With r2SCAN, we obtain for oxygen vacancy in amorphous indium–gallium–zinc oxide (In:Ga:Zn atomic ratio 1:3:6) (O-In1Zn3 sites, averaged) (remark: a learned potential made the glass; not checked against measurements) a site energy relative to the O-site mean in charge state +2 of -0.30 eV.

Calculations on As_{Cd} in zinc-blende cadmium(II) sulfide with DD-RSH-CAM yield a (3+/1+) thermodynamic transition level above the valence band edge of 0.83 eV and a (3+/1+) thermodynamic transition level below the conduction band edge of 1.85 eV.

With scalar-relativistic r2SCAN, we obtain for a two-atom system of uncharged Ga and Rh in free space (lowest-energy state found, classical scattering from the repulsive branch, Ga incident on Rh at rest, as a function of laboratory energy) (remark: not checked against measurements) a stopping cross section due to elastic nuclear collisions at 168 eV of 343 eV Å², a stopping cross section due to elastic nuclear collisions at 503 eV of 654 eV Å², a stopping cross section due to elastic nuclear collisions at 1678 eV of 1190 eV Å² and a stopping cross section due to elastic nuclear collisions at 5033 eV of 1930 eV Å².

Calculations on a surface Ru atom (bonded to H, 6 Al and 4 Ru; level with the adsorbate-free surface's top heavy atom; one of 2 alike) beside reacted HI (split into I (on Ru) and H (on Ru)) on bare RuAl(110) (coverage 1.00 per nm²) with RPBE ΔSCF on r2SCAN+rVV10 geometries (remark: its lab check passed, but had no case like this; other products may be lower) yield a Ru 3d5/2 BE shift from the substrate signal of -0.06 eV.